DFT results

| Formula | Space group | Case | Method | Remark | Result |
|---|---|---|---|---|---|
| wurtzite aluminium nitride | P63mc | Pt on the Al site (Pt(Al)), charge -2, spin 1/2, about C1 symmetry | PBEsol on HSE06 geometries | - | spin population summed over all Al atoms 0.08 electrons; spin population summed over all N atoms 0.39 electrons; spin population summed over all Pt atoms 0.53 electrons |
| α-aluminum(III) oxide | R-3c | F–Ga complex (F(O)–Ga(Al)), charge 0, spin 1/2, about C1 symmetry | r2SCAN on HSE06 geometries | this charge is never the stable one | spin population summed over all Al atoms 0.02 electrons; spin population summed over all F atoms 0.11 electrons; spin population summed over all Ga atoms 0.48 electrons; spin population summed over all O atoms 0.39 electrons |